DFT results

crystal & symmetry & case & functional & remark & net spin moment of the cell [μB] & largest spin moment on one atom [μB] \\
\hline
In2Ga2S2TeSe & P31m & neutral Te-on-In antisite (next to 1 In, 2 Se and 1 Te), 24-atom cell & DFT (PBEsol) & doubtful & 0.001 & 0.000 \\
zincblende Si$_{0.5}$Ge$_{0.5}$ & - & neutral Ge-site vacancy (V$_\text{Ge}$), 32-atom simulation cell & DFT (PBE) & doubtful: the moment doesn't fit the electron count, so bands are partly filled on this k-mesh & 0.667 & 0.038 \\
Ga5Al2Sb7 & Imm2 & neutral Ga vacancy (site 2 of 3), 28-atom cell & DFT (PBEsol) & doubtful & 0.220 & 0.034 \\
rocksalt indium mononitride & Fm$\bar{3}$m & Si-for-N substitution (Si$_\text{N}$), 1 out of 16 & DFT (PBEsol) & doubtful: the moment doesn't fit the electron count, so bands are partly filled on this k-mesh & 0.778 & 0.089 \\
ordered W$_{0.5}$Mo$_{0.5}$SSe & Pm & Ta-for-Mo substitution (Ta$_\text{Mo}$) (site 2 of 2), 1 out of 4 & PBE+D3(BJ) & doubtful & 0.163 & 0.021 \\
K$_2$NaGaAs$_2$ & C2/c & Pb-for-Ga substitution (Pb$_\text{Ga}$), 1 out of 4 & DFT (r2SCAN) & doubtful & 0.227 & 0.020 \\
CsFeS$_2$ & Imm2 & neutral Fe-site vacancy (V$_\text{Fe}$), 32-atom simulation cell & DFT (LDA) & - & 2 & 3.091 \\
Al3PAsSb & P3m1 & Si substituting for Al (next to 3 As and 1 Sb), 8.33% Si & PBEsol+D3(BJ) & doubtful & 0.444 & 0.069 \\